Simulation summary

## InKSe2 (space group P-3m1)
vdW-DF3-opt1 results
lowest optical phonon at the zone centre (negative if imaginary): 90.06 cm⁻¹

## C2V2W (space group R-3m)
SevenNet-l3i5 (machine-learned potential) results
shear modulus (Hill average): 48.72 GPa
Young's modulus (Hill average): 135.2 GPa
elastic constant C11: 260.0 GPa
elastic constant C12: 145.2 GPa
elastic constant C13: 183.6 GPa
elastic constant C33: 259.7 GPa

## S8Sn2WZr (space group C2/m)
PET-MAD-S 1.6 (machine-learned potential) results
bulk modulus: 38 GPa

## Cd3Mg3S4Se2 (space group P4mm)
HSE12 results
computed band gap: 1.82 eV

## BaF6V (space group R-3m)
revPBE0 results
largest spin moment on one atom: 0.842 μB

## Ga2AlNP2 (space group I-4m2), -2.4% biaxial strain in the (001) plane
r2SCAN meta-GGA results
computed smallest direct gap: 0.810 eV

## CuCdGaS3 (space group Cm), -3% biaxial strain in the (001) plane
r2SCAN meta-GGA results
energy relative to the unstrained cell: 11.62 meV/atom
mean in-plane stress, positive in tension: -3.042 GPa

## As4GaIn3 (space group Pmn21)
PET-OMAD-S (machine-learned potential) results
remark: without LO-TO splitting
top optical phonon: 239 cm-1